Calculated properties

Crystal; Space group; System; Method; Result
VWRh6; P-6m2; -; HSE06; density of states within about 0.4 eV of the Fermi level 0.516 states/eV per atom
HfTi2Sb; Cmcm, orthorhombic; (0 1 0) face, thickness t = 10.0 Å; r2SCAN+D3(BJ)-ATM; surface energy 1.92 J/m²